When oxygen-site sulfur (S_O) in magnesite (magnesium carbonate) is calculated with r2SCAN with HSE06 band edges (remark: further charges may be stable), the spectral width of the emission at room temperature (e⁻ capture, initial q = +1) is 0.79 eV.
When N on O's site in Cs3Y(PO4)2 (P21) (site 2a at 0.48 0.8 0.21) is calculated with r2SCAN with HSE06 band edges, the spectral width of the emission at room temperature (e⁻ capture, initial q = 0) is 0.77 eV.
When Ca vacancy in BaCa2Si3O9 (P-1) (site 2i at 0.27 0.22 0.49) is calculated with r2SCAN with HSE06 band edges (remark: further charges may be stable), the spectral width of the emission at room temperature (e⁻ capture, initial q = -1) is 0.79 eV.
We ran r2SCAN+rVV10 with HSE06 band edges on Cr on Mg's site in Er2MgSe4 (Fd-3m) and found that its spectral width of the emission at room temperature (e⁻ capture, initial q = +1) is 0.35 eV.